F at the Σ7 (321)[-111] symmetric tilt grain boundary in fcc Cu, 1.05 solute atoms per nm²
functional: r²SCAN
remark: this method missed its lab check
segregation energy from its most stable site in bulk Cu (negative if bound) (most stable site): -1.05 eV